Computed values

Calculations on CdS3Sn3Te (#25) with PBEsol yield a cell parameter a of 4.088 Å, a b-axis lattice constant of 5.922 Å, a lattice parameter c of 8.159 Å, a D_calc of 5.821 g/cm³ and a nearest-neighbor distance averaged over all atoms of 2.788 Å.